| Crystal | Case | Theory | Remark | Upper-bound log10 k(p→∞) at 200 °C, with k in s⁻¹ | Upper-bound log10 k(p→∞) at 300 °C, with k in s⁻¹ | Upper-bound log10 k(p→∞) at 400 °C, with k in s⁻¹ |
|---|---|---|---|---|---|---|
| gas-phase reaction WCl5(NH2) → WCl5 + NH2 | - | a collision-limit estimate on ωB97M(2)//PBE0-D3(BJ) | not checked against measurements; spin-orbit coupling is treated only roughly | -6.8 | -2.5 | 0.6 |
| gas-phase reaction Sc(iPr-fmd)3 → Sc(iPr-fmd)2 + iPr-fmd | iPr-fmd: N,N'-diisopropylformamidinato | a collision-limit estimate on ωB97M(2)//PBE0-D3(BJ) | not checked against measurements | -30.6 | -21.2 | -14.6 |
| gas-phase reaction Sc(triaz)3 → Sc(triaz)2 + triaz | triaz: 1,3-diisopropyltriazenido | a collision-limit estimate on PBE0-D3(BJ) | not checked against measurements; the functionals disagree widely | -23.8 | -15.3 | -9.4 |
| gas-phase reaction SiH3(SMe) → SiH3 + SMe | - | a collision-limit estimate on ωB97M-V//PBE0-D3(BJ) | not checked against measurements | -21.1 | -14.3 | -9.6 |
| gas-phase reaction V(SiH3)Cl3 → VCl3 + SiH3 | - | a collision-limit estimate on ωB97M(2)//PBE0-D3(BJ) | not checked against measurements | 0.4 | 3.4 | 5.5 |
| gas-phase reaction Ti(iBu)(NMe2)3 → Ti(NMe2)3 + iBu | - | a collision-limit estimate on ωB97M(2)//PBE0-D3(BJ) | not checked against measurements | -9.4 | -4.2 | -0.5 |
| gas-phase reaction Ti(SiH3)(OMe)3 → Ti(SiH3)(OMe)2 + OMe | - | a collision-limit estimate on ωB97M(2)//PBE0-D3(BJ) | not checked against measurements | -28.0 | -19.6 | -13.7 |
| gas-phase reaction Co(MeCp)(cod) → Co(MeCp) + cod | cod: 1,5-cyclooctadiene | a collision-limit estimate on r2SCAN-D4//PBE0-D3(BJ) | not checked against measurements | -15.5 | -9.1 | -4.6 |
| gas-phase reaction Ge(NH2)4 → Ge(NH2)3 + NH2 | - | a collision-limit estimate on ωB97M(2)//PBE0-D3(BJ) | not checked against measurements | -22.3 | -15.1 | -10.0 |
| gas-phase reaction TaO(OEt)3 → TaO(OEt)2 + OEt | - | a collision-limit estimate on CCSD(T)//PBE0-D3(BJ) | not checked against measurements | -33.7 | -24.3 | -17.7 |
| the gas-phase reaction PbMe → Pb + Me | - | a collision-limit estimate on CCSD(T)//PBE0-D3(BJ) | not checked against measurements; spin-orbit coupling is treated only roughly | -0.4 | 2.3 | 4.2 |
| gas-phase reaction SeMe(OEt) → SeMe + OEt | - | a collision-limit estimate on CCSD(T)//PBE0-D3(BJ) | not checked against measurements | -6.2 | -1.8 | 1.2 |
| the gas-phase reaction IrCp(C2Me2)(CO) → IrCp(CO) + butyne | C2Me2: 2-butyne, butyne: 2-butyne | a collision-limit estimate on ωB97M-V//PBE0-D3(BJ) | not checked against measurements; a ground state's spin is unsure | -5.7 | -1.3 | 1.8 |
| gas-phase reaction TiCl3(NMe2) → TiCl2(NMe2) + Cl | - | a collision-limit estimate on CCSD(T)//PBE0-D3(BJ) | not checked against measurements | -27.9 | -20.1 | -14.6 |
| gas-phase reaction MnCp(C2H4)(CO)2 → MnCp(C2H4)(CO) + CO | - | a collision-limit estimate on PBE0-D3(BJ) | not checked against measurements | 3.5 | 6.2 | 8.2 |
| the gas-phase reaction Ta(NEt)F3 → Ta(NEt)F2 + F | - | a collision-limit estimate on ωB97M-V//PBE0-D3(BJ) | not checked against measurements | -51.0 | -39.0 | -30.7 |